r2SCAN run on Ta2Nb4InSb [Pmmm] finished: elastic shear modulus = 47 GPa, E = 129 GPa
r2SCAN run on Bi4Fe3CrO12 [P1, #1] finished: elastic shear modulus = 49 GPa, E = 124 GPa
r2SCAN run on AlGeBO5 [Pnnm, #58] finished: elastic shear modulus = 124 GPa, E = 308 GPa
r2SCAN run on BaCoN [Pnma, #62] finished: elastic shear modulus = 26 GPa, E = 69 GPa
r²SCAN+rVV10 run on Ac2O2Te [I4/mmm] finished: elastic shear modulus = 36 GPa, E = 91 GPa
PBEsol run on CaLaH5 [P4/mmm] finished: elastic shear modulus = 45 GPa, E = 110 GPa
r2SCAN run on MgGeN2 [P41212, #92] finished: elastic shear modulus = 76 GPa, E = 197 GPa
r2SCAN run on NaCa3Gd4Ti3Ta4NbO28 [P1, #1] finished: elastic shear modulus = 81 GPa, E = 205 GPa
r2SCAN run on WBO3 [R-3c] finished: elastic shear modulus = 61 GPa, E = 166 GPa
r2SCAN run on Sc5N4F [I4/m, #87] finished: elastic shear modulus = 134 GPa, E = 322 GPa
r2SCAN run on Mg2Ti3C2O3 [R-3m, #166] finished: elastic shear modulus = 144 GPa, E = 350 GPa
r²SCAN+rVV10 run on Cs2CdSnTe4 [Fddd, #70] finished: elastic shear modulus = 6 GPa, E = 15 GPa
r²SCAN+rVV10 run on Pb2HfSe4 [Pbam, #55] finished: elastic shear modulus = 19 GPa, E = 47 GPa
r²SCAN+rVV10 run on Ca2Y3Te4F2 [P-3m1, #164] finished: elastic shear modulus = 28 GPa, E = 72 GPa
r2SCAN run on NbNiIr [Pnma] finished: elastic shear modulus = 91 GPa, E = 243 GPa
r²SCAN+rVV10 run on BPH4 [P212121] finished: elastic shear modulus = 5 GPa, E = 12 GPa